Relaxed structures from a DFT study of the etch step (*O)3SiF + HF(g) + HF(g) → (*O)2SiF2 + *OH + HF(g) (HF breaking the Si-O back bond, with a second HF as the proton's relay) on amorphous SiO2 with 1.4 free OH per nm²

They can include metastable forms, forms that only their symmetry keeps from distorting, and reference structures, such as a clean host or a free molecule. Many lattices were held, and may come from another functional. Learned potentials proposed many of the starting structures, and made any amorphous part.

A slab (2 F, 8 H, 57 O and 29 Si atoms), relaxed in r2SCAN+rVV10 with the first 34 atoms held:
96
Lattice="12.0481 0 0 -0.1842 12.0409 0 0 0 27.5" pbc="T T F"
H 6.495 8.504 6
H 1.397 2.37 6.221
H 5.891 4.253 6.189
H 11.44 11.547 6.235
O 0.269 11.591 6.618
O 0.771 2.226 6.933
O 8.161 3.645 7.092
H 10.633 4.226 7.212
Si 6.606 3.958 7.436
Si 6.571 8.685 7.449
Si 0.771 0.764 7.654
O 7.192 10.182 7.743
H 2.94 4.14 7.884
Si 9.444 3.98 8.027
O 5.941 2.668 8.148
O 7.549 7.546 8.092
O 5.076 8.57 8.086
O 2.237 0.405 8.21
O 6.488 5.182 8.481
O 9.145 0.083 8.704
O 11.695 0.874 8.784
O 9.067 5.368 8.81
O 3.884 10.753 8.875
O 9.703 2.679 8.951
Si 7.654 6.183 8.968
Si 7.948 10.878 9
Si 3.326 0.06 9.347
Si 10.2 1.178 9.301
Si 4.285 9.267 9.312
O 8.806 9.659 9.647
O 2.968 8.441 9.835
O 6.863 11.426 10.101
O 5.329 9.28 10.562
O 2.308 11.819 10.685
Si 2.955 4.302 9.368
O 4.472 1.151 9.646
Si 5.326 2.513 9.627
O 2.978 5.891 9.583
O 4.327 3.715 9.998
O 1.729 3.647 10.228
O 7.33 6.417 10.535
O 6.585 2.618 10.629
Si 2.843 7.067 10.654
O 10.467 1.092 10.875
Si 9.122 9.485 11.291
O 1.422 6.927 11.42
O 9.132 3.246 11.544
Si 7.713 2.49 11.749
O 4.099 7.122 11.689
Si 7.089 11.597 11.677
Si 1.325 3.358 11.787
O 8.973 7.942 11.789
O 10.544 10.069 11.814
O 8.126 0.918 11.867
Si 10.433 2.319 11.929
O 11.764 3.213 11.875
Si 5.036 8.438 11.944
Si 7.654 7 12.004
O 7.974 10.318 12.084
Si 2.027 0.303 12.165
O 2.013 1.946 12.237
O 6.435 7.927 12.541
O 0.355 11.805 12.542
O 5.801 11.873 12.623
O 1.724 4.674 12.711
Si 1.117 6.21 12.845
O 4.27 9.436 12.921
O 7.803 5.824 13.107
Si 11.334 10.708 13.106
O 7.149 2.923 13.168
O 11.575 6.016 13.168
O 2.917 11.757 13.233
O 10.217 1.628 13.353
O 0.151 9.523 13.805
O 1.656 7.27 13.967
Si 3.669 10.51 13.957
Si 9.311 0.562 14.226
O 10.238 11.369 14.167
Si 6.272 0.006 14.255
O 7.705 11.702 14.316
Si 10.799 6.099 14.573
Si 7.334 2.569 14.744
Si 7.982 5.405 14.687
Si 1.283 8.726 14.672
O 9.588 5.08 14.756
F 10.237 7.566 14.763
O 2.588 9.682 14.822
O 4.922 11.085 14.857
O 6.123 1.477 14.956
O 8.706 1.793 15.2
O 7.259 4.081 15.325
H 7.699 7.506 15.413
F 11.828 5.832 15.748
O 7.494 6.599 15.655
O 0.75 8.468 16.169
H 0.591 7.565 16.45
